Simulation summary

transition-state theory on r²SCAN+rVV10 gives one CH4 molecule in densified non-crystalline SiO2 (at one cell's bottleneck, in a ring of 7 Si and 7 O atoms, centred 1.84 Å from the nearest atom of the undisturbed glass, closest contact H to O 1.99 Å) (remark: not checked against measurements; the glass is a bond-switching model; uncertain by an order of magnitude or more; a real film may be far more permeable) a log10 P at 25 °C for that cell (dilute-gas permeability P in mol/(m·s·Pa)) of -76.7, a log10 P at 200 °C for that cell (dilute-gas permeability P in mol/(m·s·Pa)) of -54.3, a log10 P at 400 °C for that cell (dilute-gas permeability P in mol/(m·s·Pa)) of -42.9 and a log10 P at 900 °C for that cell (dilute-gas permeability P in mol/(m·s·Pa)) of -31.3.